{"formula": "amorphous In-Ga-Zn-O (In:Ga:Zn = 3:2:1)", "case": "mean spectrum of 8 random O atoms, defect-free, quenched sample 2, 1 eV broadening, energy scale calibrated to ZnO's measured peak", "xc": "LAK with a full core hole on r²SCAN geometries", "remark": "not checked against measurements; a learned potential made the glass", "peak cross-section of the O K-edge absorption (1st of 2 peaks) [Mb]": 0.90, "peak cross-section of the O K-edge absorption (2nd of 2 peaks) [Mb]": 0.74}
{"formula": "BN", "case": "recoil event initiated on the boron sublattice, hexagonal BN structure, bonded to 3 N, 192-atom cell at 0 K, at r2SCAN+rVV10's lattice, kicked along [1 -0.49 -0.51 -0.02], 31° from pointing at a bonded neighbour, on a line that passes 0.1 Å from the B atom 2.5 Å ahead", "xc": "r²SCAN molecular dynamics", "remark": "not checked against measurements", "threshold displacement energy (for any lasting damage) [eV]": 64.5, "threshold displacement energy (for a Frenkel pair, not necessarily of the struck atom) [eV]": 64.5}
{"formula": "zinc-blende GaP", "sg": "#216", "case": "complex formed by substitutional oxygen on the phosphorus site and substitutional zinc on the gallium site, charge -1, spin 1/2, about Cs symmetry, nucleus: P with 4 Ga at 2.35 to 2.39 Å, 2.39 Å from the atom with the most spin", "xc": "hybrid DFT (HSE06)", "remark": "this charge is never the stable one; the isotropic part lacks core polarization", "principal ³¹P hyperfine value (smallest in size) [MHz]": 76.9, "principal ³¹P hyperfine value (middle in size) [MHz]": 80.5, "principal ³¹P hyperfine value (largest in size) [MHz]": 120}
{"formula": "[Sr(C3H2O4)(OH)(H2O)5]⁻(aq)", "case": "roughly dodecahedral, singlet, ligand bound by 2 carboxyl O; ligand, in any protonation state: malonate", "xc": "ωB97M-V/SMD//B3LYP-D4 with no outer waters", "intrinsic atomic orbital charge on Sr [e]": 1.79, "intrinsic atomic orbital charge on the malonate ligand [e]": -1.83, "mean intrinsic atomic orbital charge per water ligand [e]": -0.07, "intrinsic atomic orbital charge on the hydroxide ligand [e]": -0.60, "intrinsic atomic orbital charge on the most positive H [e]": 0.414}
{"formula": "Mo(110) with half a monolayer of O adsorbed at three-fold hollows in a (2×1) pattern", "case": "reacted 2,2,6,6-tetramethyl-3,5-heptanedione (enol) (split into C11H19O2 (on Mo) and H (on O)), coverage 0.55 per nm²", "xc": "r²SCAN on r²SCAN+rVV10 geometries", "remark": "other products may be lower", "work function with the adsorbate [eV]": 3.98}
{"formula": "ordered Hf0.5Zr0.5O2", "sg": "#7", "case": "substitutional scandium on the hafnium site, net spin 1 μB at charge 0 and 0 μB at charge -1", "xc": "HISS", "remark": "the same atoms are lower as another defect; such values missed their lab check", "relaxation energy (charge 0, from the geometry of charge -1) [eV]": 1.36, "Huang Rhys factor (charge 0, from the geometry of charge -1)": 36, "effective phonon energy (charge 0, along the 0/-1 configuration coordinate) [meV]": 33, "relaxation energy (charge -1, from the geometry of charge 0) [eV]": 1.45, "Huang Rhys factor (charge -1, from the geometry of charge 0)": 36, "effective phonon energy (charge -1, along the 0/-1 configuration coordinate) [meV]": 36}
{"formula": "clean GaN(10-10)", "case": "reaction Mg(C5H5)2(g) → MgC5H5* + C5H5* (dissociative adsorption; MgC5H5 goes to the N atom and C5H5 to the Ga atom) at two top atoms that face each other across a trough (bare Ga and bare N), 1.32 nm² cell", "xc": "rev-vdW-DF2//r²SCAN+rVV10", "remark": "r2SCAN+rVV10 missed its lab check on barriers; a higher saddle may lie on the way; a lower path may exist; crowded by its periodic images; the saddle covers only a later part of the step", "activation barrier (from the start of the path) [eV]": 0.40, "transition-state energy (relative to the separated reactants) [eV]": -2.07}
{"formula": "Co", "sg": "#194", "case": "vacancy-trapped helium, ferromagnetic, vacancies in equilibrium, under 1 bar of He, if no compound forms", "xc": "PBEsol on rescaled RPBE geometries", "remark": "not checked against measurements", "log10 of the solubility in He atoms per host atom (100 °C)": -64.2, "log10 of the solubility in He atoms per host atom (400 °C)": -38.2, "log10 of the solubility in He atoms per host atom (800 °C)": -26.2}
{"formula": "the reaction CHCHCHCCHCH* + O* → CHCHCCHCHC* + OH* on Rh(100)", "xc": "r²SCAN+rVV10//rev-vdW-DF2", "remark": "not checked against measurements", "reaction energy (each species adsorbed separately) [eV]": -0.18}
{"formula": "α-cristobalite SiO2(101) with 4.9 OCH3 per nm²", "case": "surface C atom (bonded to 3 H, and to O of the adsorbate; 0.7 Å above the adsorbate-free surface's top heavy atom) beside reacted H2O (split into CH4O (with CH3 from the slab, with no bond to the surface) and H (on O)), coverage 0.61 per nm²", "xc": "r²SCAN on r²SCAN+rVV10 geometries", "remark": "other products may be lower", "Bader charge of C (ground state) [e]": 0.51, "Bader charge of C (with the core hole, counting its charge) [e]": -0.57}
{"formula": "Ga_Cd-doped wurtzite CdSe (P63mc, 2.78% of Cd sites, 4.9×10²⁰ cm⁻³)", "case": "periodic array of neutral dopants, at the undoped r2SCAN+rVV10 lattice, no spin-orbit coupling", "xc": "TASK on r²SCAN geometries", "remark": "not checked against measurements", "Fermi level above the conduction band edge (undoped host with as many electrons in rigid bands) [eV]": 0.955, "density of states at the Fermi level (undoped host with as many electrons in rigid bands) [per eV per cm³]": 1.1e+21}
{"formula": "NiCl2(10-14) with one added NiCl2 unit", "case": "reaction Ni* + 2 Cl* + 2 NMe3(g) → NiCl2(NMe3)2(g) at the added Ni atom (originally bonded to 4 Cl), 1.44 nm² cell", "xc": "HSE06-D3(BJ)//r²SCAN+rVV10", "remark": "not checked against measurements", "overall reaction energy per atom removed [eV]": -1.09}
{"formula": "unsupported 10-cation-layer slab model of the rutile (P42/mnm) TiO2 (001) surface", "case": "2×2 cell, with 4 × (O replaced by 2 F) on each face per 84 Å² cell", "xc": "r²SCAN+rVV10", "remark": "not checked against measurements", "surface stress along the cell's 9.17 Å edge (positive if tensile) [N/m]": -1.46, "surface stress perpendicular to the cell's 9.17 Å edge (positive if tensile) [N/m]": -0.99, "magnitude of the shear surface stress along the cell's 9.17 Å edge [N/m]": 0.07}
{"formula": "hexagonal La2O3", "case": "substitutional tin on the lanthanum site, net spin 1 μB at charge 0 and 0 μB at charge -1", "xc": "DFT (r2SCAN)", "remark": "one charge is never the lowest (negative U); the host also self-traps holes; such values missed their lab check", "emission width at 0 K (hole capture at charge -1) [eV]": 0.46}
{"formula": "elementary step SiCl4* → SiCl3* + Cl* on the Si-terminated (111) surface of NiSi2 at a preadsorbed Si coverage of 13.0 nm⁻²", "case": "1.15 nm² cell", "xc": "harmonic transition-state theory on RPBE//rev-vdW-DF2", "remark": "the surface itself rearranges; the saddle is mainly another motion than the bond's breaking", "log10 of the backward rate constant in s⁻¹ (300 °C, per site at unit coverages)": -3.9}
{"formula": "atomic I adsorbed on Al/Ir-terminated IrAl(110) precovered with 4.9 I per nm²", "case": "1.02 nm² cell", "xc": "r²SCAN+rVV10//rev-vdW-DF2", "remark": "the same calculation in rev-vdW-DF2 missed its lab check on clean surfaces", "adsorption energy (negative if bound) [eV]": -2.35, "change in adsorption energy from the clean surface (positive if weaker) [eV]": 0.73}
{"formula": "ZnInGaO4", "sg": "#160", "case": "substitutional cobalt on the indium site", "xc": "DD-RSH-CAM", "remark": "this charge state isn't settled", "distance from the Co atom to its nearest neighbour, O (charge -1) [Å]": 2.18, "displacement of the Co atom from the lattice site (charge -1) [Å]": 0.00}
{"formula": "a-InZnO (In:Zn = 1:2)", "case": "O atom (bonded to 4 Zn; 3.12 Å from the defect) at an O vacancy holding one H (charge -1; as H on metal; the missing O was bonded to 4 Zn; nearest metals Zn at 1.7 Å, Zn at 1.8 Å, Zn at 2.3 Å, Zn at 3.2 Å and Zn at 3.4 Å)", "xc": "DFT (r2SCAN)", "remark": "not checked against measurements; a learned potential made the glass; it may ionize in a larger cell; metals trap two of the electrons, and in HSE06 such forms are almost never as stable as charge +1; includes a lasting rearrangement of the glass; without the cell's charged background, about 0.2 eV higher per unit of positive charge; with the core hole its sign may differ", "initial-state O 1s binding-energy shift (relative to its element's mean in the defect-free film) [eV]": -0.02, "initial-state O 1s binding-energy shift (relative to the same atom without the defect) [eV]": 0.05}
{"formula": "Ni", "sg": "#225", "case": "freestanding 2.2 nm thick membrane with (111) surface orientation, made, 11 atomic layers, 300 K, current along [1-21]", "xc": "r²SCAN on rescaled PBEsol geometries", "remark": "not checked against measurements", "ballistic conductance per width (Fermi level shifted by -0.2 eV) [G₀/nm]": 38.6, "ballistic conductance per width (Fermi level shifted by -0.1 eV) [G₀/nm]": 39.5, "ballistic conductance per width (Fermi level shifted by +0.1 eV) [G₀/nm]": 42.0, "ballistic conductance per width (Fermi level shifted by +0.2 eV) [G₀/nm]": 41.7}
{"formula": "bare Cu(100)", "case": "C atom (bonded to H and 2 C, and to Cu of the surface) of intact adsorbed acetylacetone (enol), coverage 0.99 per nm²", "xc": "RPBE ΔSCF on r²SCAN+rVV10 geometries", "remark": "not checked against measurements", "core-level C 1s binding-energy shift (relative to C bonded to H and 2 C in gaseous Hacac, after adding the adsorbate-free surface's work function) [eV]": -1.54}
{"formula": "Hf(NH2)Br* dissociation into HfBr* and NH2* on the Hf/N-terminated HfN(100) surface", "xc": "optB88-vdW//rev-vdW-DF2", "remark": "this method puts whole depositions too far uphill", "reaction energy (each species adsorbed separately) [eV]": 1.40}
{"formula": "gaseous MgH(NiPr2)", "case": "name: (diisopropylamido)hydridomagnesium", "xc": "binary-encounter-Bethe (BEB) theory on G0W0 levels//ωB97X-D3(BJ)", "remark": "this method missed its lab check", "peak total electron-impact ionization cross section [Å²]": 23.8}
{"formula": "fluorinated beta-Ga2O3(010), 11.6 F/nm²", "case": "ligand transfer F* + Ga(NMe2)3 → NMe2* + GaF(NMe2)2, which hands NMe2 to a top Ga atom (originally bonded to 3 F and 2 O), 1.37 nm² cell", "xc": "r²SCAN+rVV10", "remark": "this method missed its lab check on barriers; a higher saddle may lie on the way; the surface is metastable, as it has a lower form", "activation barrier (from the adsorbed state) [eV]": 1.48, "transition-state energy (relative to the separated reactants) [eV]": -2.45, "reverse barrier (from the adsorbed products) [eV]": 1.37, "overall barrier (largest rise from any state to a later one, desorption included) [eV]": 2.71}
{"formula": "amorphous In-Zn oxide (In:Zn = 1:5)", "case": "O atom (neighbours Zn at 1.91 Å (which has 3 O), Zn at 1.98 Å (4 O), Zn at 2.05 Å (4 O), In at 2.27 Å (5 O); 1.65 Å from the defect) at an O vacancy (charge +2; the missing O was bonded to 4 Zn; nearest metals Zn at 1.9 Å, Zn at 2.2 Å, Zn at 2.5 Å, Zn at 2.5 Å and Zn at 3.3 Å), 1 eV broadening, energy scale calibrated to ZnO's measured peak", "xc": "LAK with a full core hole on r²SCAN geometries", "remark": "such values missed their lab check; a learned potential made the glass", "onset of the O K-edge absorption (where the cross-section reaches 0.25 Mb) [eV]": 531.89, "centroid of the O K-edge absorption (over 528 to 548 eV) [eV]": 538.53, "peak energy of the O K-edge absorption (1st of 3 peaks) [eV]": 533.7, "peak energy of the O K-edge absorption (2nd of 3 peaks) [eV]": 538.7, "peak energy of the O K-edge absorption (3rd of 3 peaks) [eV]": 546.6}